1. rhombohedral Ca4 Co3 Ir3 Pb2 (space group #166), 1 + 1 superlattice: r2SCAN magnetic moment 0.35 μB per atom